S6 Sc2 Sr1 Ti1 (C2/m) by r2SCAN+rVV10 -> net magnetic moment μ 0.00 μB per atom
La1 Ni1 O2 (C2/m), double counting: following, bands: r2scan, kelvin: 600 by r2SCAN+DMFT at 600 K with no U on the anions, paramagnetic -> DMFT spectral gap in the paramagnetic state 2.1 eV, largest long-time local moment (z component, paramagnetic DMFT) 1.03 μ_B, largest unscreened (instantaneous) local moment along one axis within DMFT 1.18 μ_B
Al1 Bi2 Nd1 (P3) by r2SCAN+rVV10 (remark: 4f moments left out) -> net magnetic moment μ 0.00 μB per atom
Ge1 Pd1 S3 (Pbam), start: r²SCAN by GW (G0W0 from r2SCAN) -> calculated band gap Eg 2.46 eV